Relaxed structures from a DFT study of Co on Zn's site in Zn4SeS3 (P-43m)

They can include metastable forms and reference structures, such as a clean host or a free molecule. Learned potentials proposed many of the starting structures, and made any amorphous part.

A periodic cell (CoS36Se12Zn47, atomic moments summing to 2.7 μB), relaxed in r2SCAN:
96
Lattice="5.4591 10.9182 5.4591 5.4591 5.4591 -10.9182 -5.4591 10.9182 -5.4591" pbc="T T T"
S 0 13.657 -13.651
S 2.707 16.399 -13.668
Zn 1.401 14.992 -12.326
Zn 4.058 23.235 -12.317
Se 0.003 10.925 -10.913
S 2.724 13.652 -10.924
Se 0.007 16.385 -10.912
S 2.728 19.108 -10.924
Zn 4.062 9.508 -9.525
Zn 1.409 12.319 -9.508
Zn -1.401 14.979 -9.528
Zn 4.056 14.979 -9.527
Zn 1.411 17.778 -9.509
Zn 4.056 20.44 -9.525
Zn 6.867 23.24 -9.508
S 2.734 5.459 -8.183
S 5.471 8.167 -8.214
S -2.727 10.916 -8.186
S 2.737 10.91 -8.187
S -0.009 13.646 -8.19
S 5.456 13.647 -8.194
S 2.733 16.372 -8.181
S 5.455 19.108 -8.193
S 2.735 21.836 -8.182
Zn 4.07 6.861 -6.861
Zn 1.392 9.52 -6.862
Zn 6.846 9.505 -6.872
Zn -1.407 12.318 -6.854
Zn 4.063 12.313 -6.859
Zn 1.389 14.975 -6.86
Zn 6.851 14.978 -6.862
Zn 4.061 17.776 -6.856
Zn 1.39 20.438 -6.864
Zn 6.851 20.439 -6.861
Zn 4.065 23.243 -6.858
Se 0.003 5.468 -5.455
S -2.733 8.194 -5.458
S 2.73 8.187 -5.467
Se 0.004 10.925 -5.456
Se 5.467 10.918 -5.458
S 2.725 13.644 -5.464
S 8.19 13.654 -5.46
Se 5.465 16.383 -5.453
S 2.723 19.107 -5.464
S 8.186 19.107 -5.466
Se -5.425 10.947 -5.427
S -2.757 13.626 -5.45
Se 0 16.377 -5.449
Zn -1.41 9.532 -4.062
Zn 4.058 9.518 -4.067
Zn 6.869 12.318 -4.054
Zn -1.415 14.964 -4.073
Zn 4.054 14.978 -4.069
Zn 9.525 14.991 -4.068
Zn 6.869 17.779 -4.05
Zn 4.053 20.439 -4.068
Zn 1.411 6.86 -4.05
Co -4.05 12.333 -4.049
Zn 1.406 12.318 -4.049
Zn 1.404 17.778 -4.049
S -2.725 5.457 -2.725
S 2.733 5.451 -2.724
S -0.008 8.194 -2.737
S 5.453 8.185 -2.732
S 2.735 10.914 -2.725
S 5.455 13.648 -2.735
S -0.006 13.651 -2.732
S -2.725 16.368 -2.724
S 2.734 16.375 -2.725
S -0.004 19.112 -2.728
S 5.454 19.109 -2.735
Zn 1.392 4.05 -1.399
Zn -1.398 6.86 -1.398
Zn 4.058 6.853 -1.395
Zn 1.39 9.519 -1.403
Zn -1.405 12.314 -1.405
Zn 4.061 12.318 -1.398
Zn 1.392 14.98 -1.403
Zn 6.85 14.981 -1.404
Zn 4.058 17.783 -1.397
Zn 1.391 20.446 -1.394
Se 0.003 5.459 0.003
S 2.723 8.188 -0.003
Se 0.001 10.925 0.002
Se 5.464 10.924 0.005
S 2.724 13.649 -0.003
S 8.183 13.65 -0.004
Se 0.005 16.384 0.006
Zn 1.408 6.853 1.409
Zn 4.055 9.519 1.392
Zn 1.409 12.316 1.41
Zn 6.866 12.32 1.409
Zn 4.056 14.979 1.392
S 2.737 10.914 2.738
S 5.451 13.647 2.728
Zn 4.069 12.311 4.07

A periodic cell (CoS18Se6Zn23, charge +2, net moment 5 μB), relaxed in HSE06:
48
Lattice="-5.4591 -5.4591 5.4591 -5.4591 5.4591 5.4591 -5.4591 0 -10.9182" pbc="T T T"
S -8.192 -0.018 -8.178
Zn -6.879 1.392 -6.857
Se -10.916 0.001 -5.457
Se -5.454 0.004 -5.462
S -8.185 2.72 -5.466
Se -10.887 -5.427 -5.402
S -8.208 -2.766 -5.406
Zn -9.518 1.391 -4.059
Co -9.501 -4.049 -4.047
Zn -6.849 -1.385 -4.035
Zn -12.327 4.045 -4.038
S -10.897 -2.769 -2.786
S -13.646 0 -2.729
S -8.18 0.002 -2.728
S -2.722 0.001 -2.713
S -10.92 2.722 -2.725
Zn -6.852 -4.041 -1.41
Zn -14.952 -1.399 -1.4
Zn -9.485 -1.4 -1.411
Zn -4.053 -1.406 -1.389
Zn -12.312 1.395 -1.412
Zn -6.862 1.405 -1.399
Zn -9.541 4.051 -1.399
S -8.193 -2.739 -0.01
Se -10.911 -0.016 -0.015
Se -5.46 0.003 0.01
S -8.182 2.754 -0.011
Zn -9.509 -4.049 1.422
Zn -12.306 -1.419 1.375
Zn -6.859 -1.418 1.404
Zn -9.498 1.411 1.391
Zn -4.073 1.418 1.416
Zn -6.856 4.066 1.407
S -10.926 -2.722 2.728
S -5.45 -2.745 2.735
S -13.673 0.02 2.675
S -8.186 0.002 2.713
S -10.908 2.731 2.72
S -5.459 2.753 2.748
Zn -9.51 -1.404 4.047
Zn -6.865 -4.034 4.065
Zn -4.091 -1.401 4.061
Zn -6.852 1.397 4.061
Se -10.923 -0.002 5.438
S -8.197 -2.732 5.466
S -8.173 2.734 5.459
Zn -6.875 -1.383 6.827
Zn -9.521 1.41 6.838

A periodic cell (CoS18Se6Zn23, charge +1, net moment 4 μB), relaxed in HSE06:
48
Lattice="-5.4591 -5.4591 5.4591 -5.4591 5.4591 5.4591 -5.4591 0 -10.9182" pbc="T T T"
Zn -6.875 -1.416 -9.494
Zn -6.867 1.358 -6.847
Se -5.452 -0.005 -5.452
S -8.175 2.716 -5.473
Se -10.885 -5.42 -5.395
S -8.206 -2.759 -5.411
Zn -9.521 1.402 -4.059
Co -9.497 -4.043 -4.047
Zn -6.847 -1.38 -4.027
S -10.892 -2.765 -2.785
S -8.187 0.017 -2.727
S -2.707 0.001 -2.706
S -10.93 2.724 -2.715
Zn -6.845 -4.028 -1.395
Zn -14.953 -1.405 -1.4
Zn -9.487 -1.397 -1.404
Zn -4.064 -1.395 -1.396
Zn -12.314 1.361 -1.415
Zn -6.848 1.407 -1.39
Zn -9.542 4.05 -1.391
S -8.198 -2.74 0.003
Se -10.911 -0.012 -0.012
Se -5.458 -0.001 0.006
S -8.189 2.746 -0.014
Zn -9.513 -4.064 1.421
Zn -12.294 -1.422 1.372
Zn -6.856 -1.401 1.399
Zn -9.501 1.397 1.39
Zn -4.078 1.401 1.412
Zn -6.86 4.067 1.397
S -10.92 -2.724 2.729
S -5.448 -2.742 2.726
S -13.676 0.025 2.671
S -8.181 0 2.727
S -2.734 -0.013 2.735
S -10.909 2.725 2.715
S -5.457 2.757 2.744
Zn -6.87 -4.021 4.056
Zn -9.513 -1.396 4.054
Zn -4.088 -1.396 4.059
Zn -6.861 1.408 4.052
Se -10.931 -0.007 5.441
S -8.197 -2.734 5.473
Se -5.456 0.015 5.453
S -8.178 2.743 5.454
Zn -6.866 -1.381 6.821
Zn -9.52 1.4 6.829
S -8.199 -0.009 8.176

A periodic cell (CoS18Se6Zn23, net moment 3 μB), relaxed in HSE06:
48
Lattice="-5.4591 -5.4591 5.4591 -5.4591 5.4591 5.4591 -5.4591 0 -10.9182" pbc="T T T"
Zn -6.852 -1.394 -9.52
Zn -9.515 -1.399 -6.858
Zn -6.859 1.4 -6.857
S -8.192 -2.739 -5.457
Se -10.917 -0.005 -5.459
Se -5.461 0.001 -5.46
S -8.186 2.729 -5.459
Se -10.901 -5.448 -5.446
Co -9.507 -4.052 -4.052
Zn -12.315 -1.4 -4.057
Zn -6.859 -1.401 -4.064
Zn -9.517 1.396 -4.061
S -10.912 -2.74 -2.737
S -5.458 -2.727 -2.73
S -13.645 0.001 -2.728
S -8.186 -0.001 -2.731
S -2.727 0.003 -2.73
S -10.915 2.729 -2.733
Zn -6.858 -4.063 -1.403
Zn -14.978 -1.395 -1.395
Zn -9.519 -1.403 -1.404
Zn -4.057 -1.397 -1.399
Zn -12.312 1.401 -1.402
Zn -6.857 1.399 -1.4
Zn -9.521 4.064 -1.4
S -8.187 -2.732 -0.002
Se -10.914 -0.001 -0.005
Se -5.456 0 0.001
S -8.188 2.731 -0.005
Zn -9.521 -4.06 1.398
Zn -12.316 -1.394 1.396
Zn -6.857 -1.4 1.399
Zn -9.519 1.401 1.396
Zn -4.058 1.401 1.401
Zn -6.859 4.061 1.399
S -10.92 -2.727 2.727
S -5.456 -2.731 2.731
S -13.655 0.002 2.723
S -8.187 0.002 2.728
S -2.728 0 2.729
S -5.458 2.732 2.73
Zn -6.853 -4.063 4.064
Zn -9.519 -1.398 4.058
Zn -6.856 1.4 4.061
S -8.186 -2.729 5.458
Se -10.918 0 5.459
S -8.184 2.732 5.461
Zn -9.515 1.399 6.859

A periodic cell (CoS18Se6Zn23, charge -1, net moment 2 μB), relaxed in HSE06:
48
Lattice="-5.4591 -5.4591 5.4591 -5.4591 5.4591 5.4591 -5.4591 0 -10.9182" pbc="T T T"
S -8.18 -0.008 -8.191
Zn -9.482 -1.43 -6.851
Zn -6.875 1.411 -6.844
Zn -9.549 4.093 -6.821
S -8.162 -2.751 -5.49
Se -10.909 -0.03 -5.458
Se -5.457 -0.005 -5.471
Se -10.845 -5.405 -5.398
S -8.204 2.733 -5.443
Zn -6.864 -1.429 -4.102
Zn -9.521 1.394 -4.059
Zn -12.273 4.096 -4.097
Co -9.508 -3.895 -4.007
Zn -12.32 -1.416 -4.034
S -10.971 -2.724 -2.689
S -13.651 0.001 -2.725
S -8.191 -0.028 -2.74
S -2.724 0.002 -2.731
S -10.901 2.738 -2.744
S -5.457 2.725 -2.737
Zn -6.893 -4.108 -1.439
Zn -9.548 -1.423 -1.406
Zn -4.056 -1.406 -1.405
Zn -12.304 1.419 -1.411
Zn -6.866 1.386 -1.416
Zn -9.487 4.098 -1.44
S -8.18 -2.741 -0.005
Se -10.919 -0.002 0
Se -5.456 0.001 0
S -8.184 2.723 -0.01
Zn -9.523 -4.066 1.386
Zn -12.348 -1.367 1.42
Zn -6.858 -1.41 1.399
Zn -9.529 1.401 1.391
Zn -4.045 1.395 1.408
Zn -6.856 4.053 1.395
S -5.467 -2.737 2.732
S -13.684 0.027 2.679
S -8.188 0.001 2.728
S -10.92 2.721 2.737
S -5.457 2.725 2.728
Zn -6.817 -4.112 4.099
Zn -9.521 -1.408 4.062
Zn -6.844 1.386 4.07
S -8.187 -2.739 5.451
Se -10.915 0.005 5.46
S -8.183 2.726 5.457
Zn -9.512 1.401 6.87

A periodic cell (CoS18Se6Zn23, charge +3), relaxed in HSE06:
48
Lattice="-5.4591 -5.4591 5.4591 -5.4591 5.4591 5.4591 -5.4591 0 -10.9182" pbc="T T T"
Zn -6.914 -1.44 -9.435
Zn -6.91 1.304 -6.812
S -8.195 2.716 -5.469
Se -10.92 -0.003 -5.444
Se -5.479 -0.028 -5.431
Se -10.776 -5.313 -5.292
S -8.312 -2.87 -5.325
Co -9.49 -4.054 -4.027
Zn -6.857 -1.405 -3.964
Zn -9.523 1.378 -4.047
S -10.797 -2.881 -2.855
S -8.193 0.002 -2.719
S -2.712 -0.004 -2.683
S -10.94 2.717 -2.716
S -5.498 2.741 -2.716
Zn -6.83 -3.978 -1.367
Zn -14.919 -1.431 -1.432
Zn -9.432 -1.406 -1.379
Zn -4.07 -1.39 -1.376
Zn -12.3 1.308 -1.442
Zn -6.852 1.397 -1.366
Zn -9.59 4.007 -1.349
S -8.218 -2.764 0.027
Se -10.91 -0.026 -0.025
Se -5.477 -0.017 0.022
S -8.191 2.753 -0.015
Zn -12.276 -1.457 1.332
Zn -6.877 -1.402 1.413
Zn -9.484 1.389 1.392
Zn -4.131 1.399 1.436
Zn -6.875 4.073 1.41
Zn -9.536 -4.07 1.461
S -13.779 0.113 2.61
S -5.453 -2.772 2.72
S -8.194 -0.012 2.738
S -10.898 2.712 2.718
S -2.762 -0.025 2.752
S -5.485 2.771 2.782
Zn -6.926 -3.972 4.03
Zn -4.166 -1.399 4.037
Zn -9.533 -1.392 4.052
Zn -6.884 1.394 4.056
Se -10.957 -0.008 5.432
S -8.235 -2.759 5.491
S -8.156 2.758 5.463
Zn -6.903 -1.394 6.775
Zn -9.525 1.399 6.799
S -8.199 -0.021 8.164

A periodic cell (CoS18Se6Zn23, charge +3), relaxed in HSE06:
48
Lattice="-5.4591 -5.4591 5.4591 -5.4591 5.4591 5.4591 -5.4591 0 -10.9182" pbc="T T T"
Zn -6.867 -1.397 -9.452
Zn -6.904 1.394 -6.838
S -8.225 -2.786 -5.463
Se -5.48 -0.017 -5.463
Se -10.899 -5.429 -5.422
Se -10.919 -0.025 -5.441
S -8.189 2.723 -5.444
Zn -9.533 1.407 -4.056
Co -9.495 -4.034 -4.019
Zn -6.893 -1.445 -4.024
Zn -4.07 1.373 -4.023
S -10.941 -2.777 -2.776
S -8.207 -0.019 -2.737
S -2.712 -0.012 -2.699
S -10.916 2.725 -2.715
S -5.469 2.713 -2.724
Zn -6.871 -4.075 -1.402
Zn -14.931 -1.383 -1.374
Zn -9.52 -1.439 -1.406
Zn -4.074 -1.408 -1.393
Zn -12.305 1.391 -1.407
Zn -6.88 1.389 -1.4
Zn -9.522 4.042 -1.388
S -8.207 -2.758 -0.007
Se -10.922 -0.032 -0.014
Se -5.473 -0.008 0.011
S -8.185 2.731 0.004
Zn -12.318 -1.422 1.411
Zn -6.882 -1.423 1.414
Zn -9.517 1.378 1.398
Zn -4.078 1.415 1.431
Zn -6.867 4.049 1.425
S -5.471 -2.743 2.725
S -13.677 0.002 2.7
S -8.188 -0.015 2.745
S -2.756 -0.015 2.747
S -10.916 2.713 2.726
S -5.452 2.742 2.782
Zn -6.878 -4.023 4.064
Zn -9.545 -1.412 4.057
Zn -4.093 -1.413 4.054
Zn -6.899 1.419 4.062
S -8.225 -2.749 5.462
Se -10.919 0 5.462
S -8.168 2.752 5.482
Zn -6.919 -1.407 6.835
Zn -9.517 1.416 6.872
S -8.187 -0.011 8.186

A periodic cell (CoS18Se6Zn23, charge -3), relaxed in HSE06 with forces of up to 0.11 eV/Å left:
48
Lattice="-5.4591 -5.4591 5.4591 -5.4591 5.4591 5.4591 -5.4591 0 -10.9182" pbc="T T T"
Zn -6.761 -1.296 -9.526
Zn -9.476 -1.412 -6.851
Zn -6.809 1.362 -6.811
S -8.227 -2.804 -5.567
S -8.188 2.746 -5.498
Se -10.892 0.003 -5.43
Se -10.747 -5.283 -5.286
Se -5.55 -0.108 -5.338
Zn -12.342 -1.407 -4.032
Zn -4.093 1.331 -4.042
Zn -9.511 1.498 -4.047
Zn -7.201 -1.741 -3.793
Co -9.137 -3.695 -3.674
S -11.056 -2.811 -2.797
S -2.674 0.013 -2.67
S -8.171 0.171 -2.72
S -10.946 2.742 -2.706
Zn -7.354 -3.647 -1.904
Zn -9.204 -1.805 -1.836
Zn -3.995 -1.403 -1.368
Zn -6.843 1.492 -1.38
Zn -15.007 -1.294 -1.322
Zn -12.279 1.348 -1.348
Zn -9.542 4.087 -1.346
Se -10.801 -0.121 -0.107
Se -5.459 0.004 0.009
S -8.161 2.754 0.064
S -8.198 -2.741 0.165
Zn -9.53 1.327 1.344
Zn -12.277 -1.367 1.361
Zn -4.051 1.428 1.415
Zn -6.794 4.139 1.377
Zn -6.854 -1.406 1.45
S -10.873 -2.708 2.744
S -5.444 -2.73 2.747
S -13.688 -0.162 2.691
S -2.741 0.015 2.723
S -10.744 2.719 2.74
S -8.157 0.018 2.77
S -5.443 2.772 2.76
Zn -9.566 -1.328 4.112
Zn -6.832 1.42 4.092
Zn -6.769 -4.091 4.154
S -8.209 -2.715 5.437
Se -11.015 0.121 5.362
S -8.131 2.755 5.521
Zn -9.561 1.367 6.821
S -8.21 0.019 8.172

A periodic cell (CoS18Se6Zn23, charge -3, net moment 2 μB), relaxed in HSE06 with forces of up to 0.14 eV/Å left:
48
Lattice="-5.4591 -5.4591 5.4591 -5.4591 5.4591 5.4591 -5.4591 0 -10.9182" pbc="T T T"
Zn -6.783 -1.31 -9.534
Zn -9.48 -1.399 -6.86
Zn -6.828 1.352 -6.8
S -8.193 -2.781 -5.604
S -8.197 2.754 -5.504
Se -10.901 0.015 -5.438
Se -10.783 -5.322 -5.313
Se -5.551 -0.11 -5.346
Zn -9.519 1.513 -4.055
Zn -4.091 1.306 -4.032
Zn -7.235 -1.769 -3.735
Co -9.168 -3.722 -3.648
S -11.117 -2.726 -2.743
S -2.669 0.002 -2.667
S -8.174 0.217 -2.728
S -10.947 2.756 -2.716
Zn -7.324 -3.632 -1.873
Zn -9.153 -1.801 -1.838
Zn -3.989 -1.406 -1.365
Zn -12.256 1.342 -1.363
Zn -6.842 1.507 -1.383
Zn -15.012 -1.3 -1.34
Zn -9.539 4.074 -1.337
Se -10.778 -0.115 -0.112
Se -5.472 -0.007 0
S -8.161 2.748 0.068
S -8.209 -2.752 0.202
Zn -12.237 -1.399 1.335
Zn -9.519 1.325 1.351
Zn -4.061 1.422 1.399
Zn -6.794 4.137 1.376
Zn -6.858 -1.411 1.456
S -10.858 -2.723 2.736
S -13.601 -0.211 2.734
S -2.744 0.021 2.713
S -10.716 2.717 2.74
S -5.439 2.768 2.746
S -5.444 -2.723 2.758
S -8.155 0.014 2.771
Zn -6.778 -4.09 4.145
Zn -9.568 -1.329 4.102
Zn -6.836 1.428 4.081
S -8.212 -2.712 5.435
Se -11.006 0.12 5.368
S -8.138 2.742 5.52
Zn -9.573 1.379 6.824
Zn -6.921 -1.372 6.864
S -8.224 0.038 8.17

A periodic cell (CoS18Se6Zn23, charge -2, net moment 1 μB), relaxed in HSE06:
48
Lattice="-5.4591 -5.4591 5.4591 -5.4591 5.4591 5.4591 -5.4591 0 -10.9182" pbc="T T T"
S -8.176 -0.012 -8.19
Zn -6.814 1.41 -6.903
Zn -9.468 -1.43 -6.819
Se -10.91 0.001 -5.458
Se -5.422 0.008 -5.47
S -8.177 2.69 -5.492
S -8.197 -2.749 -5.436
Se -10.791 -5.346 -5.31
Zn -6.872 -1.417 -4.088
Zn -12.243 4.103 -4.083
Zn -12.339 -1.378 -4.031
Zn -9.506 1.413 -4.049
Co -9.293 -3.972 -3.725
S -10.959 -2.693 -2.758
S -8.159 0.037 -2.726
S -2.659 -0.011 -2.682
S -10.938 2.692 -2.714
S -5.393 2.682 -2.708
Zn -7.452 -3.602 -1.977
Zn -9.498 -1.451 -1.456
Zn -4.023 -1.399 -1.376
Zn -12.359 1.406 -1.354
Zn -6.842 1.414 -1.383
Zn -9.501 3.994 -1.384
Zn -15.005 -1.336 -1.315
Se -10.89 -0.011 -0.009
Se -5.44 -0.002 0.032
S -8.2 -2.68 0.102
S -8.161 2.699 0.054
Zn -9.457 -4.101 1.428
Zn -12.25 -1.494 1.367
Zn -9.514 1.371 1.43
Zn -4.035 1.417 1.428
Zn -6.777 4.117 1.352
Zn -6.838 -1.398 1.461
S -13.592 -0.253 2.717
S -10.843 2.78 2.708
S -5.435 2.764 2.748
S -5.439 -2.735 2.765
S -8.173 0.003 2.783
Zn -9.574 -1.349 4.136
Zn -6.843 1.43 4.075
Zn -6.783 -4.093 4.153
Se -11.023 0.123 5.352
S -8.193 -2.713 5.467
S -8.164 2.738 5.498
Zn -9.58 1.352 6.819
S -8.228 0.017 8.196

A periodic cell (CoS18Se6Zn23, charge +2, net moment 1 μB), relaxed in HSE06:
48
Lattice="-5.4591 -5.4591 5.4591 -5.4591 5.4591 5.4591 -5.4591 0 -10.9182" pbc="T T T"
Zn -6.867 -1.39 -9.455
Zn -6.899 1.386 -6.825
S -8.2 -2.772 -5.467
Se -10.917 -0.02 -5.453
Se -5.464 -0.005 -5.463
Se -10.886 -5.407 -5.426
S -8.188 2.738 -5.443
Zn -9.521 1.399 -4.062
Co -9.488 -4.002 -4.021
Zn -6.857 -1.411 -4.027
S -10.929 -2.77 -2.75
S -8.192 -0.012 -2.735
S -2.709 -0.007 -2.705
S -10.903 2.734 -2.727
S -5.47 2.727 -2.736
Zn -6.84 -4.024 -1.389
Zn -14.928 -1.382 -1.399
Zn -9.502 -1.407 -1.396
Zn -4.056 -1.393 -1.384
Zn -12.291 1.38 -1.431
Zn -6.859 1.405 -1.394
Zn -9.52 4.06 -1.392
S -8.209 -2.749 -0.005
Se -10.916 -0.006 -0.011
Se -5.468 0 0.005
S -8.188 2.739 -0.007
Zn -9.519 -4.066 1.431
Zn -12.302 -1.398 1.399
Zn -6.873 -1.398 1.391
Zn -9.494 1.397 1.398
Zn -4.088 1.411 1.408
Zn -6.86 4.062 1.401
S -5.462 -2.727 2.719
S -13.661 0.027 2.706
S -8.181 -0.008 2.74
S -2.749 0.01 2.74
S -10.903 2.731 2.722
S -5.45 2.765 2.768
Zn -6.891 -3.998 4.043
Zn -9.53 -1.4 4.05
Zn -4.09 -1.401 4.041
Zn -6.87 1.418 4.056
S -8.212 -2.726 5.466
Se -10.916 0.004 5.456
S -8.15 2.766 5.477
Zn -6.894 -1.396 6.833
Zn -9.513 1.425 6.843
S -8.189 0.012 8.17

A periodic cell (CoS18Se6Zn23, charge +3), relaxed in DD-RSH-CAM with forces of up to 0.11 eV/Å left:
48
Lattice="-5.4591 -5.4591 5.4591 -5.4591 5.4591 5.4591 -5.4591 0 -10.9182" pbc="T T T"
Zn -6.855 -1.339 -9.458
Zn -6.904 1.355 -6.84
S -8.276 -2.804 -5.458
S -8.202 2.732 -5.469
Se -5.488 -0.028 -5.448
Se -10.779 -5.301 -5.297
Zn -9.527 1.423 -4.056
Co -9.445 -3.99 -3.964
Zn -6.88 -1.452 -4.046
Zn -4.061 1.347 -4.023
S -10.937 -2.796 -2.807
S -8.226 -0.025 -2.753
S -2.705 -0.034 -2.673
S -10.936 2.734 -2.724
S -5.477 2.703 -2.73
Zn -6.86 -4.076 -1.393
Zn -9.512 -1.458 -1.403
Zn -4.091 -1.407 -1.381
Zn -14.939 -1.333 -1.369
Zn -12.318 1.357 -1.428
Zn -6.871 1.364 -1.39
Zn -9.532 4.013 -1.367
S -8.219 -2.774 0.003
Se -10.913 -0.027 -0.023
Se -5.491 -0.015 0.026
S -8.175 2.728 0.012
Zn -12.3 -1.452 1.38
Zn -6.887 -1.443 1.397
Zn -9.508 1.384 1.401
Zn -4.12 1.406 1.439
Zn -6.855 4.051 1.419
S -5.475 -2.773 2.722
S -13.707 -0.003 2.667
S -10.923 2.704 2.724
S -8.175 -0.027 2.757
S -2.77 0.002 2.75
S -5.441 2.779 2.811
Zn -9.539 -1.433 4.046
Zn -4.119 -1.415 4.019
Zn -6.897 1.458 4.048
Zn -6.879 -4.027 4.074
Se -10.923 -0.014 5.442
S -8.229 -2.772 5.477
Se -5.473 -0.014 5.463
S -8.145 2.772 5.497
Zn -6.927 -1.402 6.817
Zn -9.519 1.408 6.83
S -8.194 0.009 8.166

A periodic cell (CoS18Se6Zn23, charge +3), relaxed in DD-RSH-CAM:
48
Lattice="-5.4591 -5.4591 5.4591 -5.4591 5.4591 5.4591 -5.4591 0 -10.9182" pbc="T T T"
Zn -6.867 -1.388 -9.423
Zn -6.899 1.409 -6.836
S -8.209 -2.761 -5.484
Se -5.473 -0.014 -5.473
Se -10.907 -0.029 -5.438
S -8.18 2.743 -5.439
Zn -9.519 1.445 -4.056
Co -9.491 -4.055 -4.02
Zn -6.883 -1.45 -4.036
S -10.954 -2.744 -2.767
S -8.222 -0.033 -2.758
S -13.642 0.011 -2.73
S -2.727 -0.026 -2.72
S -10.909 2.731 -2.711
S -5.465 2.692 -2.725
Zn -6.882 -4.08 -1.385
Zn -14.911 -1.384 -1.386
Zn -9.533 -1.427 -1.396
Zn -4.079 -1.396 -1.385
Zn -12.29 1.392 -1.399
Zn -6.89 1.379 -1.418
Zn -9.505 4.028 -1.372
S -8.213 -2.759 -0.008
Se -10.914 -0.02 0.008
Se -5.488 -0.012 0.01
Se -0.035 -0.015 -0.02
S -8.18 2.701 0.014
Zn -9.528 -4.09 1.424
Zn -12.303 -1.415 1.427
Zn -6.888 -1.424 1.401
Zn -9.511 1.381 1.42
Zn -4.085 1.401 1.4
Zn -6.879 4.037 1.414
S -5.479 -2.731 2.723
S -13.652 -0.028 2.74
S -2.758 0.014 2.745
S -10.913 2.707 2.744
S -8.178 -0.022 2.767
S -5.442 2.737 2.78
Zn -6.89 -4.03 4.04
Zn -4.072 -1.419 4.031
Zn -9.548 -1.431 4.056
Zn -6.928 1.461 4.055
S -8.223 -2.751 5.453
Se -10.894 -0.008 5.477
S -8.173 2.768 5.5
Zn -6.943 -1.417 6.843
Zn -9.526 1.42 6.88

A periodic cell (CoS18Se6Zn23, charge +2, net moment 5 μB), relaxed in DD-RSH-CAM with forces of up to 0.12 eV/Å left:
48
Lattice="-5.4591 -5.4591 5.4591 -5.4591 5.4591 5.4591 -5.4591 0 -10.9182" pbc="T T T"
Zn -6.859 1.433 -6.866
Zn -9.51 -1.387 -6.829
S -8.172 -2.714 -5.462
Se -5.455 0.002 -5.471
S -8.196 2.736 -5.461
Se -10.903 5.434 -5.459
Zn -6.855 -1.382 -4.058
Zn -9.508 1.388 -4.069
Co -9.494 -4.033 -4.042
Zn -12.295 -1.396 -4.05
S -10.902 2.771 -2.774
S -10.912 -2.723 -2.718
S -13.62 0.006 -2.722
S -8.189 -0.002 -2.724
S -2.748 -0.032 -2.741
Zn -6.846 -4.069 -1.4
Zn -9.502 -1.403 -1.389
Zn -4.082 -1.419 -1.406
Zn -6.862 1.402 -1.399
Zn -12.319 1.454 -1.409
Zn -9.495 4.078 -1.404
S -8.175 -2.742 0.004
Se -10.911 0.019 -0.004
Se -5.46 -0.029 0.017
S -8.185 2.735 -0.01
Zn -9.523 -4.042 1.393
Zn -12.316 -1.402 1.401
Zn -6.863 -1.434 1.423
Zn -1.492 -1.409 1.409
Zn -9.495 1.428 1.41
Zn -4.084 1.41 1.403
Zn -6.849 4.054 1.386
S -10.911 -2.729 2.731
S -13.618 -0.005 2.732
S -8.185 -0.016 2.725
S -2.739 0.013 2.738
S -10.931 2.722 2.718
S -5.466 2.731 2.726
S -5.426 -2.778 2.781
Zn -6.97 -4.027 4.006
Zn -9.51 -1.409 4.059
Zn -6.847 1.395 4.059
S -8.198 2.72 5.444
S -8.178 -2.74 5.491
Se -10.897 -0.015 5.465
Se -5.462 -0.003 5.462
Zn -9.507 1.391 6.851
Zn -9.494 -1.419 9.471

A periodic cell (CoS18Se6Zn23, charge +1, net moment 4 μB), relaxed in DD-RSH-CAM:
48
Lattice="-5.4591 -5.4591 5.4591 -5.4591 5.4591 5.4591 -5.4591 0 -10.9182" pbc="T T T"
Se -5.457 -0.001 -10.874
Zn -6.874 1.367 -6.847
Se -5.438 0.009 -5.462
S -8.179 2.721 -5.461
S -8.178 -2.727 -5.43
Zn -9.517 1.395 -4.057
Co -9.497 -4.043 -4.047
Zn -6.825 -1.374 -4.039
S -10.927 -2.742 -2.771
S -8.178 0.005 -2.733
S -2.708 0.007 -2.705
S -10.925 2.725 -2.733
S -5.45 2.721 -2.723
Zn -6.84 -4.028 -1.409
Zn -14.94 -1.415 -1.405
Zn -9.482 -1.396 -1.407
Zn -4.058 -1.39 -1.389
Zn -12.307 1.383 -1.407
Zn -6.854 1.403 -1.39
Zn -9.542 4.034 -1.388
S -8.184 -2.739 -0.008
Se -10.911 -0.018 -0.019
Se -5.46 0.004 0.008
S -8.182 2.741 -0.002
Zn -9.502 -4.058 1.415
Zn -12.276 -1.438 1.377
Zn -6.857 -1.4 1.398
Zn -1.441 -1.435 1.425
Zn -9.509 1.395 1.386
Zn -4.073 1.403 1.413
Zn -6.859 4.073 1.4
S -5.457 -2.74 2.735
S -13.655 -0.01 2.685
S -8.184 0.003 2.72
S -2.737 -0.01 2.737
S -10.897 2.735 2.723
S -5.461 2.753 2.744
Zn -9.518 -1.387 4.048
Zn -6.878 -4.015 4.066
Zn -4.084 -1.395 4.06
Zn -6.86 1.399 4.053
Se -10.936 0.001 5.437
S -8.208 -2.721 5.467
Se -5.46 0.007 5.46
S -8.191 2.722 5.454
Zn -6.889 -1.369 6.829
Zn -9.532 1.398 6.839
S -8.198 0.012 8.192
